ScTiCu4GeAl (P4/mmm) was studied in PET-OMAD-S (machine-learned potential), where its Voigt–Reuss–Hill shear modulus equals 34.34 GPa, its Young's modulus (Voigt–Reuss–Hill average) equals 93.91 GPa, its c11 equals 188.4 GPa, its c12 equals 64.72 GPa, its c13 equals 111.1 GPa and its c33 equals 121.3 GPa.

Zr3Ta2AlC2 (P3m1) was studied in SevenNet-0 (machine-learned potential), where its Voigt–Reuss–Hill shear modulus equals 47.42 GPa, its Young's modulus (Voigt–Reuss–Hill average) equals 126.9 GPa, its c11 equals 202.9 GPa, its c12 equals 99.68 GPa, its c13 equals 93.57 GPa and its c33 equals 198.0 GPa.

Ni6SiAs (P4/mmm) was studied in PET-OMat-S (machine-learned potential), where its Voigt–Reuss–Hill shear modulus equals 88.33 GPa, its Young's modulus (Voigt–Reuss–Hill average) equals 231.3 GPa, its c11 equals 302.7 GPa, its c12 equals 156.7 GPa, its c13 equals 152.2 GPa and its c33 equals 295.4 GPa.

Within PET-OMat-S (machine-learned potential), SrGa2Si2 (P-3m1) (remark: doubtful: the cell is unstable against strain in DFT) is found to have a Voigt–Reuss–Hill shear modulus of 13.80 GPa, a Young's modulus (Voigt–Reuss–Hill average) of 37.80 GPa, a c11 of 83.14 GPa, a c12 of 23.40 GPa, a c13 of 38.96 GPa and a c33 of 67.81 GPa.

Within PET-MAD-S 1.6 (machine-learned potential), YAlH6 (R-3m) is found to have a Voigt–Reuss–Hill shear modulus of 32.17 GPa, a Young's modulus (Voigt–Reuss–Hill average) of 81.91 GPa, a c11 of 147.0 GPa, a c12 of 21.16 GPa, a c13 of 18.66 GPa and a c33 of 131.4 GPa.

Within PBEsol, ordered InP0.375As0.5Sb0.125 (Pm) is found to have a Voigt–Reuss–Hill shear modulus of 26.52 GPa, a Young's modulus (Voigt–Reuss–Hill average) of 68.87 GPa, a VRH Poisson's ratio of 0.299, an empirical Vickers hardness estimate of 4.004 GPa, an aggregate compressional wave velocity V_P of 4.162 km s⁻¹ and a transverse sound velocity v_t of the polycrystalline aggregate of 2.230 km s⁻¹.

Within MACE-MPA-0 (machine-learned potential), Zr2NbCo2 (Immm) is found to have a Voigt–Reuss–Hill shear modulus of 44.58 GPa, a Young's modulus (Voigt–Reuss–Hill average) of 122.1 GPa, a VRH Poisson's ratio of 0.370, an aggregate compressional wave velocity V_P of 5.314 km s⁻¹, a transverse sound velocity v_t of the polycrystalline aggregate of 2.416 km s⁻¹ and a Debye temperature Θ_D from the average sound velocity of 314.8 K.

AgIn2S3I (Cm) was studied in MACE-MPA-0+D3(BJ) (machine-learned potential), where its Voigt–Reuss–Hill shear modulus equals 11.69 GPa, its Young's modulus (Voigt–Reuss–Hill average) equals 31.18 GPa, its VRH Poisson's ratio equals 0.334, its aggregate compressional wave velocity V_P equals 3.116 km s⁻¹, its transverse sound velocity v_t of the polycrystalline aggregate equals 1.556 km s⁻¹ and its Debye temperature Θ_D from the average sound velocity equals 172.1 K.

KInH2 (Cmcm) was studied in PBEsol, where its Voigt–Reuss–Hill shear modulus equals 9.94 GPa, its Young's modulus (Voigt–Reuss–Hill average) equals 24.79 GPa, its maximum phonon frequency at Γ (simulation cell) equals 1473 cm^-1, its VRH Poisson's ratio equals 0.248, its aggregate compressional wave velocity V_P equals 3.095 km s⁻¹ and its transverse sound velocity v_t of the polycrystalline aggregate equals 1.792 km s⁻¹.

ordered In1.5Ga0.5S1.5Se1.5 (R3) was studied in SevenNet-l3i5 (machine-learned potential), where its Voigt–Reuss–Hill shear modulus equals 10.93 GPa, its Young's modulus (Voigt–Reuss–Hill average) equals 30.97 GPa, its c11 equals 94.22 GPa, its c12 equals 65.47 GPa, its c13 equals 40.56 GPa and its c33 equals 84.99 GPa.

Pt2Pd2CoNi3 (C2/m) was studied in EAM (force field), where its Voigt–Reuss–Hill shear modulus equals 58.22 GPa, its Young's modulus (Voigt–Reuss–Hill average) equals 159.5 GPa, its maximum phonon frequency at Γ (simulation cell) equals 276.7 cm^-1, its VRH Poisson's ratio equals 0.370, its aggregate compressional wave velocity V_P equals 4.551 km s⁻¹ and its transverse sound velocity v_t of the polycrystalline aggregate equals 2.070 km s⁻¹.

YInSbAsO8 (I-4m2) was studied in MACE-MPA-0 (machine-learned potential), where its Voigt–Reuss–Hill shear modulus equals 45.92 GPa, its Young's modulus (Voigt–Reuss–Hill average) equals 123.4 GPa, its c11 equals 210.4 GPa, its c12 equals 66.80 GPa, its c13 equals 97.61 GPa and its c33 equals 251.3 GPa.

Within PBEsol, CsKPtH2 (R3m) is found to have a Voigt–Reuss–Hill shear modulus of 5.00 GPa, a Young's modulus (Voigt–Reuss–Hill average) of 13.53 GPa, a c11 of 23.06 GPa, a c12 of 14.13 GPa and a c13 of 9.35 GPa.

Within SevenNet-0 (machine-learned potential), Ga3Al2As2Sb3 (R3m) is found to have a Voigt–Reuss–Hill shear modulus of 19.54 GPa, a Young's modulus (Voigt–Reuss–Hill average) of 51.72 GPa, a c11 of 76.46 GPa, a c12 of 36.09 GPa, a c13 of 32.23 GPa and a c33 of 84.35 GPa.

ordered Ta0.75Nb0.25CoGe (P-43m) was studied in SevenNet-0 (machine-learned potential), where its Voigt–Reuss–Hill shear modulus equals 26.35 GPa, its Young's modulus (Voigt–Reuss–Hill average) equals 74.62 GPa, its maximum phonon frequency at Γ (simulation cell) equals 231.6 cm^-1, its NbCoGe–TaCoGe mixing energy (F-43m endmembers as reference) equals -1.909 meV per atom, its VRH Poisson's ratio equals 0.416 and its aggregate compressional wave velocity V_P equals 4.254 km s⁻¹.

Within MEAM (force field), MnCoNi10 (C2/m) is found to have a Voigt–Reuss–Hill shear modulus of 85.27 GPa, a Young's modulus (Voigt–Reuss–Hill average) of 222.1 GPa, a maximum phonon frequency at Γ (simulation cell) of 320.1 cm^-1, a MnNi5–CoNi5 mixing energy (Cmmm endmembers as reference) of 0.960 meV per atom, a VRH Poisson's ratio of 0.302 and an aggregate compressional wave velocity V_P of 5.858 km s⁻¹.